Task: estimate the PBEsol+DMFT result for B20 cobalt monogermanide (biaxially strained by -3.6% in the (001) plane, cell otherwise fixed).
Answer: largest lasting moment of a d shell in the paramagnet 0.081 μB, largest instantaneous moment of a d shell 1.333 μB and mass enhancement of the quasiparticles 1.323

Q: What does PBEsol+DMFT give for Co₂WZn (No. 123)?
A: The largest lasting moment of a d shell in the paramagnet is 0.178 μB, the largest instantaneous moment of a d shell is 1.427 μB and the mass enhancement of the quasiparticles is 1.385.

Task: estimate the PBEsol+DMFT result for HfN₃Ti₂ (No. 11).
Answer: largest lasting moment of a d shell in the paramagnet 0.123 μB, largest instantaneous moment of a d shell 1.450 μB and mass enhancement of the quasiparticles 1.172

Task: estimate the PBEsol+DMFT result for Al₃Nb₄ (No. 139).
Answer: largest lasting moment of a d shell in the paramagnet 0.126 μB, largest instantaneous moment of a d shell 1.748 μB and mass enhancement of the quasiparticles 1.098